DFT results

LDA predicts that the Bi_S defect (4-fold site) in Li5PS4Cl2 (Amm2) (25% Bi doping) (remark: doubtful) has a net spin magnetisation per cell of 0.000 Bohr magnetons and a highest spin magnetic moment among all atomic sites of 0.000 Bohr magnetons.

r2SCAN predicts that the V_Ga^0 defect in CsGaSe2 (C2/c) (calculated in a cell of 32 atoms) has a net spin magnetisation per cell of 1 Bohr magnetons and a highest spin magnetic moment among all atomic sites of 0.248 Bohr magnetons.

BLYP predicts that the Cl_O defect (site 1 of 3) in YGaO3 (C2/c) (1 of 24 replaced) has a net spin magnetisation per cell of 1 Bohr magnetons and a highest spin magnetic moment among all atomic sites of 0.237 Bohr magnetons.

SOGGA predicts that the Co_Sb defect (site 1 of 3) in SbTe (P-3m1) (1 of 18 replaced) (remark: doubtful) has a net spin magnetisation per cell of 0.228 Bohr magnetons and a highest spin magnetic moment among all atomic sites of 0.167 Bohr magnetons.

r2SCAN gives the H_i^0 defect in CaPdSeO6 (P312) (calculated in a cell of 27 atoms) a net spin magnetisation per cell of 1 Bohr magnetons and a highest spin magnetic moment among all atomic sites of 0.587 Bohr magnetons.

HSE06 predicts that the O_i^0 defect in LiSr4Fe3O12 (Im-3m) (calculated in a cell of 40 atoms) (remark: doubtful) has a net spin magnetisation per cell of 20 Bohr magnetons.

BLYP predicts that the B_Ge defect in Sr3GeO5 (I4/mcm) (1 of 4 replaced) has a net spin magnetisation per cell of 0.999 Bohr magnetons and a highest spin magnetic moment among all atomic sites of 0.124 Bohr magnetons.

PBEsol gives C substituting for As in K4Cu2AsSb (Amm2) (1 in 4) a net spin magnetisation per cell of 1 Bohr magnetons and a highest spin magnetic moment among all atomic sites of 0.239 Bohr magnetons.

r2SCAN predicts that the Sn_Nb defect in monoclinic AlNbO4 (16.7% Sn doping) has a net spin magnetisation per cell of 1 Bohr magnetons and a highest spin magnetic moment among all atomic sites of 0.685 Bohr magnetons.

PBEsol gives a neutral Ga vacancy in a sheet of RhGaSe3 (20-atom cell) a net spin magnetisation per cell of 0.996 Bohr magnetons and a highest spin magnetic moment among all atomic sites of 0.192 Bohr magnetons.

TASK gives the H_i^0 defect in CsC2O2 (C2/m) (calculated in a cell of 40 atoms) a net spin magnetisation per cell of 1 Bohr magnetons and a highest spin magnetic moment among all atomic sites of 0.282 Bohr magnetons.

HSE06 gives the V_Cd^0 defect (next to 4 S) in Cd6S4SeTe (R3) (calculated in a cell of 24 atoms) (remark: doubtful) a net spin magnetisation per cell of 0.250 Bohr magnetons and a highest spin magnetic moment among all atomic sites of 0.082 Bohr magnetons.

r2SCAN predicts that the P_i^0 defect in ordered In0.25Al0.75P0.5As0.5 (Pm) (calculated in a cell of 32 atoms) (remark: doubtful) has a net spin magnetisation per cell of 0.333 Bohr magnetons and a highest spin magnetic moment among all atomic sites of 0.064 Bohr magnetons.

r2SCAN gives the I_Te defect (3-fold site) in BiTeO4 (P1) (1 of 8 replaced) (remark: doubtful) a net spin magnetisation per cell of 0.333 Bohr magnetons and a highest spin magnetic moment among all atomic sites of 0.053 Bohr magnetons.

r2SCAN predicts that the V_Se^0 defect (next to 1 Mn and 3 Sb) in MnSb4Se7 (C2/m) (calculated in a cell of 36 atoms) (remark: not the ground state) has a net spin magnetisation per cell of 15 Bohr magnetons and a highest spin magnetic moment among all atomic sites of 4.465 Bohr magnetons.

rVV10 gives the Sn_In defect in InGa5S6 (P3m1) (1 of 4 replaced) (remark: doubtful: the moment doesn't fit the electron count, so bands are partly filled on this k-mesh) a net spin magnetisation per cell of 0.684 Bohr magnetons and a highest spin magnetic moment among all atomic sites of 0.118 Bohr magnetons.

r2SCAN predicts that a neutral Si-on-Ni antisite in Ta2RuNiSi2 (R3m) (24-atom cell) has a net spin magnetisation per cell of 0.000 Bohr magnetons and a highest spin magnetic moment among all atomic sites of 0.000 Bohr magnetons.

PBEsol predicts that a neutral As vacancy (site 2 of 7) in InGa4Al2As7 (R3m) (42-atom cell) has a net spin magnetisation per cell of 0.986 Bohr magnetons and a highest spin magnetic moment among all atomic sites of 0.096 Bohr magnetons.

PBEsol gives a neutral Li interstitial in SrMoF6 (P312) (24-atom cell) a net spin magnetisation per cell of 7 Bohr magnetons and a highest spin magnetic moment among all atomic sites of 1.431 Bohr magnetons.

PBEsol predicts that Cl substituting for F (next to 1 Ca and 2 V) in CaVF4 (I41md) (1 in 16) has a net spin magnetisation per cell of 12 Bohr magnetons and a highest spin magnetic moment among all atomic sites of 2.372 Bohr magnetons.

r2SCAN gives the N_O defect (site 3 of 5) in α-NiMoO4 (3.12% N doping) a net spin magnetisation per cell of 15 Bohr magnetons and a highest spin magnetic moment among all atomic sites of 1.654 Bohr magnetons.

r2SCAN-L gives the Sn_As defect in ScAsO3 (R3m) (1 of 7 replaced) a net spin magnetisation per cell of 1 Bohr magnetons and a highest spin magnetic moment among all atomic sites of 0.391 Bohr magnetons.

rVV10 predicts that N substituting for S (site 2 of 4) in MnSb2S4 (P-1) (1 in 16) (remark: not the ground state) has a net spin magnetisation per cell of 19 Bohr magnetons and a highest spin magnetic moment among all atomic sites of 4.253 Bohr magnetons.

PBEsol predicts that the P_Se defect in CdAl2S3Se (P1) (1 of 5 replaced) has a net spin magnetisation per cell of 1 Bohr magnetons and a highest spin magnetic moment among all atomic sites of 0.435 Bohr magnetons.